{"compound": "CHF₃ adsorbed on the clean NiSi(010) surface, indexed in the Pnma setting with b shortest", "system": "coverage 0.89 per nm², intact", "method": "r2SCAN+rVV10", "remark": "the thin slab distorts; the surface is metastable, as it has a lower form", "min. nonbonded d(F···Ni), F in adsorbate, Ni in surface [Å]": 2.73, "largest adsorption-induced change in C-F bond length [Å]": 0.012, "largest adsorption-induced change in C-H bond length [Å]": 0.001}